compound  case  method  remark  result
Si(100)-(2×1) surface with one NH2 and one H per dimer and all NH2 groups aligned on one side of the row  reaction [C4H9S]* + Ru(tmm)(CO)3 → [C4H9S]Ru(tmm)(CO)2* + CO (Ru(tmm)(CO)3 = tricarbonyl(trimethylenemethane)ruthenium) at a full inhibitor layer of butanethiol (bound by BuSH + NH2* → C4H9S* + NH3; 3.4 per nm²), 10 Pa gas pressure, 1.18 nm² cell  transition-state theory on HSE06-D3(BJ)//r2SCAN+rVV10  not checked against measurements; a spectator ligand has slipped on or left its metal; an unconfirmed saddle; with estimated vibrations  activation energy for reaction out of the adsorbed state from the Arrhenius equation at 250 °C 2.17 eV; log k (base 10, k in s⁻¹) for the surface reaction from the adsorbed state at 250 °C -7.2; lg(k_rev/s⁻¹), T = 250 °C 2.9; log10 of the reaction probability at 250 °C -21.2
unpassivated a-HfO2 slab without adsorbates  reaction [C4H9S]* + Ru(tmm)(CO)3 → [C4H9S]Ru(tmm)(CO)2* + CO (Ru(tmm)(CO)3 = tricarbonyl(trimethylenemethane)ruthenium) at a full inhibitor layer of butanethiol (bound by BuSH → C4H9S* + H*; 0.8 per nm²), 10 Pa gas pressure, 1.19 nm² cell  transition-state theory on r2SCAN+rVV10  not checked against measurements; an unconfirmed saddle; one patch of a glass that a learned potential made; with estimated vibrations  activation energy for reaction out of the adsorbed state from the Arrhenius equation at 250 °C 1.80 eV; log10 of the frequency factor for reaction of the adsorbed molecule in s⁻¹ at 250 °C 13.1; log k (base 10, k in s⁻¹) for the surface reaction from the adsorbed state at 250 °C -4.3; lg(k_rev/s⁻¹), T = 250 °C 3.3; log10 of the reaction probability at 250 °C -10.5
clean Cu(111) surface  reaction HfCp(OMe)3 → Hf(C5H5)(OMe)2* + OMe* (HfCp(OMe)3 = (cyclopentadienyl)trimethoxohafnium) at a full inhibitor layer of acetic acid (bound by AcOH → C2H3O2* + ½ H2; 6.7 per nm²), less one molecule per cell,, in-plane cell area 1.48 nm²  r2SCAN+rVV10  the inhibitors move aside, over an unknown barrier  reacting Hf···O separation at the transition state 2.94 Å; reacting O···Cu separation at the transition state 2.05 Å
amorphous WO3 with 4.1 OH per nm² (a model of tungsten's native oxide), carrying the product of O-H* + Ru(acac)3 → O-Ru(acac)2* + Hacac  H2 adsorbed, 10 Pa gas pressure, 1.46 nm² cell  transition-state theory on optB88-vdW//r2SCAN+rVV10  not checked against measurements; one patch of a glass that a learned potential made; the precursor's own reaction is doubtful  log₁₀ of the equilibrium fractional surface coverage of the undissociated molecule at 250 °C, reactions excluded -7.8